Simulation summary

We ran rev-vdW-DF2 on the elementary step Si3H8* + F* → SiH3SiH2SiH2* + HF* on HfSi(210) with Si termination (b < c < a setting) (remark: not checked against measurements; an adsorbate has partly split) and found that its Δ_rE for separately adsorbed species is 1.11 eV.
When a Cl atom (bonded to 3 Pd of the surface) of reacted SiCl4 (split into Cl3Si (on Pd) and Cl (on Pd)) on bare Pd(111) slab (θ = 0.95 nm⁻²) is calculated with r2SCAN ΔSCF on r2SCAN+rVV10 geometries (remark: its lab check passed, but had no case like this; other products may be lower), the E_B(Cl 2p3/2) (E_F = 0, calibrated to one experimental line) is 198.00 eV.
We ran r²SCAN on a freestanding [0001]-oriented nanowire, 1.25 nm in diameter, of Re (P63/mmc) (37-atom repeat unit, axial transport at 300 K, atomic-sphere projection) and found that its ballistic conductance fraction at undercoordinated sites is 71.0 %.
When the transition state for S diffusion into Al-terminated Al3Ti(110) (areal density 1.4 S nm⁻², hop between the lowest-energy on-surface site and the lowest-energy site 2.15–5 Å beneath the surface) is calculated with rev-vdW-DF2 (remark: the saddle leads to a state with a displaced host atom), the h_S above the clean-surface top atomic plane is -4.12 angstrom, the shortest S–Ti distance is 2.17 angstrom, the shortest S–Al distance is 2.27 angstrom and the q_Bader(S) is -2.02 e.
We ran HSE06 on polar orthorhombic (Pca21) ZrO2 with La on 6.25% of the cation sites and Cl on 3.12% of the anion sites (0 GPa, Zr30La2O62Cl2 quasirandom supercell, single configuration, single domain, 1-axis on the long axis, 3-axis on the polarization vector as defined from cubic fluorite) (remark: not checked against measurements) and found that its e33 is -1.74 C/m², its e31 is -2.24 C/m², its e32 is -1.86 C/m², its e15 is -0.36 C/m² and its e24 is 0.56 C/m².
When the band of the O-H stretch of weakly hydrogen-bonded OH bonded to two Al (one mode per cell) at the reacting site after the step O-SiMe3* + TiCl4 → O-TiCl3* + SiMe3Cl (earlier: SiMe3(NMe2) binds at O-H and loses NMe2 as HNMe2) on hydroxylated α-Al2O3(0001), with 15.3 bridging OH per nm² (1.4 nm² cell) is calculated with PBEsol (remark: the product may have lower forms), the average length of the bonds undergoing the stretching vibration is 0.986 angstrom.
We ran DLPNO-CCSD(T)/CBS//B3LYP-D4 plus ωB97M-V/SMD solvation on the aqueous Si(OH)3-F + H2O reaction (Si-F cleavage) (no further explicit solvent waters, etchant at 1 M, associative pathway) (remark: this method missed its lab check) and found that its G_rel of the reactant complex (RC) at 25 °C, with the infinitely separated reactants set to zero is 6.5 kJ mol⁻¹, its Gibbs free energy of the intermediate (adduct) relative to the separated reactants at 25 °C is 42.4 kJ mol⁻¹, its Gibbs free energy ΔG at 25 °C of the second transition state, in which the Si–F bond breaks and H is transferred, referenced to infinitely separated reactants is 142.2 kJ mol⁻¹ and its G(product complex) − G(separated reactants) at 25 °C is 43.1 kJ mol⁻¹.
We ran r2SCAN+rVV10 on rock-salt AlN co-doped with 8.33 at.% Ga and 8.33 at.% La (cation basis) (zero external stress, random alloy modelled by one Al40Ga4La4N48 SQS) and found that its effective number of nearest neighbors of N is 5.2 and its mean bond length around N is 2.046 angstrom.
When an In atom (neighbours O at 2.06, 2.08, 2.11 and 2.26 Å; nearest metal In at 2.97 Å; 1.98 Å from the defect) at an O vacancy holding one H (charge 0; as H on metal; the missing O was bonded to 2 In and 2 Zn; nearest metals Zn at 1.9 Å, In at 2.0 Å, In at 2.0 Å, Zn at 2.3 Å and Zn at 3.1 Å) in In-Ga-Zn oxide (amorphous, 5:1:6 metal atomic ratio) is calculated with r²SCAN (remark: not checked against measurements; a learned potential made the glass; it may ionize in a larger cell; this method's Ga and In couplings were 30 to 70% too small in two measured radicals; the isotropic part lacks core polarization; this form is never the stable one in HSE06), the ¹¹⁵In hyperfine tensor average (A_xx + A_yy + A_zz)/3 is 301 MHz, the principal value of A(¹¹⁵In) with the smallest magnitude is 286 MHz, the intermediate-magnitude principal value of the ¹¹⁵In hyperfine tensor is 287 MHz and the ¹¹⁵In hyperfine coupling tensor principal component (largest in magnitude) is 330 MHz.
We ran HSE06 on r2SCAN geometries on interstitial Ni at the perfect 60° dislocation in Si (Fd-3m) (Burgers vector 1/2⟨110⟩, line along ⟨110⟩, glide plane (111), core structure: glide set, with a 5/7 ring and its core atoms paired along the line, one defect per 15.4 Å of line) (remark: the same calculation in r2SCAN missed its lab check) and found that its E_b to the dislocation (q = 0, E_b > 0 attractive) is 0.40 eV.
We ran detailed balance with unit sticking on rev-vdW-DF2 on CH2CO adsorbed on Ir(100) (remark: this method missed its lab check on binding energies) and found that its log₁₀ of the desorption rate coefficient in s⁻¹ at 200 °C is -6.2, its log₁₀ of the desorption rate coefficient in s⁻¹ at 300 °C is -1.9 and its log₁₀ of the desorption rate coefficient in s⁻¹ at 400 °C is 1.0.
We ran r2SCAN+rVV10 on polar orthorhombic (Pca21) Hf0.5Zr0.5O2 with Ti on 12.5% of the cation sites ((111) film at +2% biaxial strain, one quasi-random Hf14Zr14Ti4O64 cell, single domain, axis 1 the long one and 3 along the polarization as counted from fluorite) (remark: not checked against measurements) and found that its e33 is -3.68 C/m², its e31 is -6.40 C/m², its e32 is -4.29 C/m², its e15 is -0.98 C/m² and its e24 is 0.59 C/m².
We ran r2SCAN + T-matrix and Boltzmann transport on B_i in indium arsenide InAs (q = +1, n_def = 1 × 10²⁰ cm⁻³, no scattering by free carriers) (remark: this method missed its lab check on dopants that give free carriers; the defect's scattering is probably a little low; the host's gap nearly or wholly closes in this functional) and found that its lattice thermal conductivity at 300 K with a boundary scattering length of 20 nm is 2.50 W m-1 K-1, its lattice thermal conductivity at 300 K with a boundary scattering length of 100 nm is 4.31 W m-1 K-1 and its lattice thermal conductivity at 300 K with a boundary scattering length of 1000 nm is 6.78 W m-1 K-1.
We ran PBEsol on Co (P63/mmc) (in shear on (10-10) along [0001], other stresses relaxed) and found that its interatomic distance of the Co-Co neighbours stretched most by the load at 0% strain in shear is 2.439 angstrom, its interatomic distance of the Co-Co neighbours stretched most by the load at 1.4% strain in shear is 2.456 angstrom, its interatomic distance of the Co-Co neighbours stretched most by the load at 3.5% strain in shear is 2.485 angstrom, its interatomic distance of the Co-Co neighbours stretched most by the load at 7% strain in shear is 2.548 angstrom, its interatomic distance of the Co-Co neighbours stretched most by the load at 8.8% strain in shear is 2.592 angstrom and its interatomic distance of the Co-Co neighbours stretched most by the load at 9.7% strain in shear is 2.623 angstrom.
When the C54 TiSi2 (101) twin boundary with Mn substituting for Si (1.24 solute atoms nm⁻², cell setting with a shortest and c longest) is calculated with r²SCAN, the closest Mn-Si approach is 2.48 angstrom, the closest Mn-Ti approach is 2.67 angstrom, the net atomic charge of the Mn solute from Bader analysis is 0.15 e, the grain boundary expansion relative to the clean boundary, measured along the boundary normal is 0.03 angstrom and the magnetic moment at the Mn solute site is 3.29 μ_B.
When N trapped at a vacancy of C in Ta2AlC (P63/mmc) (N next to 6 Ta, including the vacancy's formation, N taken from N2 gas, removed C referred to the pure element) is calculated with RPBE on rescaled r2SCAN geometries (remark: not checked against measurements), the E_sol (no ZPE) is 0.11 eV and the impurity solution energy after r2SCAN zero-point correction is 0.14 eV.
When the first intermediate in the aqueous oxidation of the Si-Ge bond of Si(OH)-Ge at a corner of a ten-atom cage cut from silicon and capped with H, as on a (111) face, with Si elsewhere (a cluster model of SiGe) by H2O2 (3 further explicit waters, etchant at 1 mol/L, multistep oxidation; at this point: adduct) is calculated with ωB97M-V/SMD//B3LYP-D4, the Wiberg bond index of the Si–Ge bond to the leaving group is 0.69, the IAO-derived charge of the silicon center is 0.77 e and the IAO charge q(Ge) of the leaving atom is -0.14 e.
We ran ωB97M-V/SMD//B3LYP-D4 on the 2nd TS of Ga-O scission in Ga2O3 wet etching (etchant H3PO4, water solvent, cluster model Ga(OH)2(H2O)-OGa(OH)2(H2O)) (3 further explicit waters, etchant at 1 mol/L, a path on which the metal first binds the new group; at this point: Ga-O breaks) and found that its Wiberg bond index of the Ga–O bond to the leaving group is 0.13.
When the Y-O bond-breaking step in the wet etch of Y(OH)2(H2O)-OSi(OH)3 (cluster model of Y silicate) by aqueous H2O2 (O-O bond retained) (with 3 extra explicit water molecules and 1 M etchant, route where the new group first attaches to the metal) is calculated with LC-ωPBE-D3(BJ)/SMD//B3LYP-D4 (remark: this method missed its lab check; the metal has fewer neighbors than in many solids, so may react far more easily than its film; the metal may hold too few waters; ωB97M-V's barriers on metals are below measured ones; forms with a further bridge, which can be much lower, were left out), the Δ‡G at 25 °C (greatest increase from the reactants or any preceding local minimum) is 35.2 kJ mol⁻¹ and the log₁₀(k_TST/s⁻¹) per bond (25 °C, [etchant] = 1 M) is 6.6.
When the dissociation of adsorbed SiH3CH3 into adsorbed SiH2CH3 and H on CH2CHCH2-precovered Co/Si-terminated CoSi(100) (3.4 CH2CHCH2/nm²) (1.17 nm² surface supercell) is calculated with RPBE//rev-vdW-DF2 (remark: the layer rearranges into a higher form than its reference, and a lower one may exist; the barrier may be too high, as the path starts above the reactants' lowest state), the reverse E_a relative to isolated adsorbed products is 0.18 eV.
We ran DD-r2SCAN on Si on C's site next to interstitial H in C (Fd-3m) (net spin 1 μB at charge 0 and 0 μB at charge -1, in a metastable form at charge 0) (remark: the pair isn't bound at some charges) and found that its mass-weighted structural difference ΔQ = (Σ m_i ΔR_i²)^½ between charge states 0 and -1 is 0.71 amu^½ Å and its largest shift in atomic position between the relaxed 0 and -1 charge states is 0.11 angstrom.
When Cl-doped amorphous In-Ga-O (one Cl_O, In:Ga = 1:1) (O site, first coordination shell in the undefected structure: 2 Ga (1.84, 1.86 Å) + 1 In (2.08 Å)) is calculated with HISS (remark: a learned potential made the glass; not checked against measurements; one site in one model; a lower form exists; includes a lasting rearrangement of the glass), the Fermi level, counted upwards from the conduction band minimum, at which the ion takes two electrons and parts into a neutral O vacancy and a distant ion (charge +1) is 0.31 eV.
We ran G0W0 from r2SCAN + r2SCAN relaxation energies on W_i in B-Nb2O5 (remark: a lower state may be missing; spin-orbit coupling matters here, and is left out; less sure for a partly filled d or f shell; the host's gap is unsure; the guest may have taken a host atom's site; not converged with the cell's size; not checked against measurements) and found that its (4+/2+) CTL above the VBM is 3.14 eV.
We ran r²SCAN on Ge substituting for Sb at the Sb core of a 30° Shockley partial in gallium antimonide GaSb (F-43m) (Burgers vector 1/6⟨112⟩, line along ⟨110⟩, glide plane (111), core structure: glide set, with its core atoms paired along the line, one defect per 17.3 Å of line) and found that its d_NN(Ge) at the dislocation core, q = -1 is 2.43 angstrom, its Löwdin charge on Ge at the dislocation core in charge state -1 is -0.07 e, its core-centre distance of the minimum-energy site, charge -1 is 1.2 angstrom and its excess Voronoi volume, in the undecorated dislocation core, of the lowest-energy site for defect charge -1 is 8.7 %.
When interstitial chlorine diffusion in V (Im-3m) (rate-limiting transition state for 3D diffusion, Cl adjacent to 8 V) is calculated with r²SCAN (remark: run without spin, though r2SCAN would give the crystal moments), the d_min(Cl-V) is 2.17 angstrom, the distance from Cl to the nearest ideal V lattice site is 1.67 angstrom and the jump length of Cl is 1.49 angstrom.
When the reaction Ru(Me-amd)* + H* → Ru* + HMe-amd* on Al/Ru-terminated RuAl(110) (HMe-amd: N,N'-dimethylacetamidine, Me-amd: N,N'-dimethylacetamidinate) is calculated with r2SCAN+rVV10//rev-vdW-DF2 (remark: the same calculation in rev-vdW-DF2 missed its lab check; the saddle is only one stage's, and another may be higher; DFT didn't follow the whole path; the slab's lower magnetic state isn't used), the ΔE‡ from the separately adsorbed reactants is 1.98 eV.
When an O atom (bonded to 1 In and 2 Ga; to 1 In, 2 Ga and 1 Zn without the defect; 3.97 Å from the defect) at interstitial H (charge -1; as H on metal; nearest metals Zn at 1.6 Å, Ga at 1.8 Å, Ga at 2.4 Å, Ga at 2.8 Å and Ga at 2.9 Å) in In-Ga-Zn oxide (amorphous, 1:4:1 metal atomic ratio) is calculated with r²SCAN (remark: such values missed their lab check; a learned potential made the glass; usually not the lowest form at this charge; includes a lasting rearrangement of the glass), the ¹⁷O quadrupole coupling C_Q (eQV_zz/h) is 4.95 MHz and the quadrupolar asymmetry parameter η_Q is 0.62.
We ran a mean-field microkinetic model on optB88-vdW//rev-vdW-DF2 (worse than guessing on published processes) on the Pt(acac)2/H2O thermal ALD process for Pt on Pt(111) (doses: 10 Pa for 2 s then 100 Pa for 10 s, with 5 s purges, acac: acetylacetonate) (remark: this model missed its lab check; the model has no sink for the precursor's carbon, so any that stays limits growth; no growth of Pt, with solid C favoured; that may be false, as this functional puts deposition too far uphill) and found that its net areal density of Pt atoms added per cycle at 100 °C is 0.00 atoms/nm² and its net areal density of Pt atoms added per cycle at 200 °C is 0.011 atoms/nm².
When a shorted FeCAP made of (001)-oriented Pca21 Hf0.5Zr0.5O2 and W(110) electrodes (8 cation planes thick, ordered alloy, bcc W strained to fit the film, abrupt single-domain model, polarization counted from cubic fluorite, with Ta in place of all the outermost cations and 1/2 O added for each outermost cation at its top interface, polarized toward the top interface) is calculated with LDA on r2SCAN+rVV10 geometries (remark: not checked against measurements), the out-of-plane electric field in the film (negative when opposite to the polarization) is -0.8 MV/cm.
We ran ωB97M-V/SMD//B3LYP-D4 on H3O⁺-assisted Si–O bond cleavage by H3PO4 in the low-k organosilicate cluster model Si(CH3)(OH)2-OSi(OH)3 in aqueous solution (associative reaction path, 1 M etchant as a preformed complex, 3 added explicit waters) (remark: this method missed its lab check) and found that its Δ‡G at 25 °C (greatest increase from the reactants or any preceding local minimum) is 78.6 kJ mol⁻¹ and its decadic logarithm of the Eyring–Polanyi rate per bond in s⁻¹ at 25 °C with the pre-formed etchant complex at 1 mol dm⁻³ is -1.0.
When one impact of a neutral 50 eV Ar atom on β-Si3N4(0001) with 6.0 Si-H and 6.0 NH per nm² (incident along the normal, on a line that passes 0.10 Å from H 0.6 Å above the top and 0.53 Å from N 0.2 Å below the top, slab at 0 K) is calculated with RPBE on r2SCAN geometries (remark: not checked against measurements; a longer run might end differently; one trajectory, not a mean), the E(relaxed slab) + E(departed species at rest) − E(initial slab) − E(free projectile) is 9.03 eV.
We ran rev-vdW-DF2 on the reaction Cu(hfac)(cod)* → Cu(cyclo[CCH2CH2CHCHCH2CH2CH])(hfac)* + H* on Al-terminated θ-CuAl2(001) (cod: 1,5-cyclooctadiene, hfac: hexafluoroacetylacetonate) (remark: this method puts whole depositions too far uphill; a bond is so stretched that an adsorbate may be little more than its pieces; the surface itself rearranges) and found that its Δ_rE for separately adsorbed species is -0.32 eV.